{"compound": "Tc2RuAl2B2", "space_group": "Cmmm", "method": "r2SCAN", "compression modulus [GPa]": 253}
{"compound": "Zr2CAs", "space_group": "P6_3/mmc", "method": "PBEsol", "compression modulus [GPa]": 174}